Simulation summary

- Sr2Cs2STe2 [C2/m]: PET-MAD-S 1.6 (machine-learned potential) formation energy -1.7 eV per atom
- ordered Hg0.8Zn0.2Se0.2Te0.8 [I-4], neutral interstitial tellurium, 30-site supercell, all Δμ = 0 relative to the elemental phases: OFR2 (remark: doubtful: it includes the strain energy of another functional's geometry) formation energy 1.3 eV
- ordered Ba0.5Sr0.5RuO3 [I-42m], (100) face, t_film = 5.6 Å: HSE06 (remark: doubtful: it includes the strain energy of another functional's geometry) surface energy 1.0 J/m²
- In4N3P [Pm], C substituting for N (site 2 of 3), 1 in 12: LDA (remark: doubtful: it includes the strain energy of another functional's geometry) substitution energy 3.1 eV
- ordered Sn0.25Ge0.75SSe [P222]: LDA hole mass (harmonic mean over directions) 6.830 m_e, energy of mixing from SnSSe and GeSSe in the Pccm structure 4.440 meV/atom
- NiCu2Sn4 [C2/m], (010) surface, 10.3 Å film: HSEsol (remark: doubtful: it includes the strain energy of another functional's geometry) surface energy 1.0 J/m²
- Al6CoSi2 [P31m]: PBEsol density of states within about 0.4 eV of the Fermi level 0.262 states/eV per atom
- Sc3Te4 [C2/m], (001) face, t_film = 12.6 Å: r2SCAN+D3(BJ)-ATM computed band gap 0.0 eV
- pyrochlore lanthanum zirconate, carbon at the oxygen position (next to 4 La), 1 of 28 replaced: r2SCAN net spin moment of the cell 2 μB, largest spin moment on one atom 1.273 μB
- Ga6CrLa2 [Fm-3m], (110) face, t_film = 12.6 Å: HSE06 (remark: not the ground state) magnetic moment 0.4 μB per atom
- PbBa2Br3I3 [P-62m]: LDA electron effective mass 0.66 electron masses
- MoTaS3Te [P2/m], tungsten at the molybdenum position, 1 of 4 replaced: r2SCAN+rVV10 density of states within about 0.4 eV of the Fermi level 0.445 states/eV per atom
- HgNaSe [C2/m], (010) face, t_film = 10.7 Å: HSE06 ionization energy 5.3 eV
- Bi2SrS4 [R-3m], tin at the bismuth position, 1 of 8 replaced: r2SCAN+D3(BJ) net spin moment of the cell 1 μB, largest spin moment on one atom 0.229 μB
- InAl3As3Sb [P3m1], (11-20) surface, 10.4 Å film: N12-SX computed band gap 1.7 eV
- Mg7PTe8 [P1], middle pair: HSE06 computed widest gap near the Fermi level 1.649 eV, computed gap between filled and empty levels 1.649 eV
- strontium orthogermanate [Fddd], (010) face, t_film = 13.0 Å: HSE06 electron affinity 2.1 eV
- PtCaO3 [P6_322]: SevenNet-0 (machine-learned potential) shear modulus (Hill average) 30.26 GPa, Young's modulus (Hill average) 81.60 GPa, elastic constant C11 119.2 GPa, elastic constant C12 69.94 GPa, elastic constant C13 69.78 GPa, elastic constant C33 155.0 GPa
- Rb3TaSe2Po2 [Fmm2]: HSE06 computed band gap 2.2 eV
- La6GeSe5 [C2/m], (010) face, t_film = 6.4 Å: HSE06 density of states within about 0.2 eV of the Fermi level 0.312 states/eV per atom
- Ge7S2Se2Te3 [Cm], neutral interstitial copper atom, 56-site supercell, all Δμ = 0 relative to the elemental phases: PBEsol (remark: doubtful) formation energy 1.4 eV
- MoTa3 [P2_1/m], (010) face, t_film = 6.9 Å: PBEsol+DMFT largest lasting moment of a d shell in the paramagnet 0.113 μB, largest instantaneous moment of a d shell 1.768 μB, mass enhancement of the quasiparticles 1.029
- ordered CdSe0.5Te0.5 [Pmc2_1]: bond-order (force field) volume 31 Å³ per atom
- In4GaP4Sb [Cm], O substituting for P (site 2 of 4), 1 in 12: r2SCAN substitution energy -0.7 eV
- HfTi3C2Si2 [Pm], neutral Ti vacancy (site 3 of 3), 32-atom cell: rev-vdW-DF2 density of states within about 0.4 eV of the Fermi level 0.445 states/eV per atom
- Au15Pt [P-6m2]: SevenNet-0 (machine-learned potential) formation energy 0.0 eV per atom
- Au4Pd5Mg4 [P-1], indium at the palladium position (next to 3 Au, 5 Mg and 4 Pd), 1 of 10 replaced: r2SCAN density of states within about 0.4 eV of the Fermi level 0.305 states/eV per atom
- Ga2Zr2Hf [P4/mbm], (100) face, t_film = 10.8 Å: PBEsol surface energy 2.3 J/m²
- PtFeTi2 [P4/mmm], zirconium at the titanium position, 1 of 16 replaced: HSE06 (remark: doubtful: it includes the strain energy of another functional's geometry) substitution energy 0.3 eV
- Sc4SiTe3 [P2/c], sulfur at the tellurium position (site 1 of 3), 1 of 12 replaced: LDA (remark: doubtful: it includes the strain energy of another functional's geometry) substitution energy -1.5 eV
- CaKBrI2 [P2_1/m]: PBEsol volume 40 Å³ per atom
- ZnRu5Hf4 [P4/mmm], neutral missing ruthenium atom (14-fold site), 40-site supercell, all Δμ = 0 relative to the elemental phases: r2SCAN formation energy 2.9 eV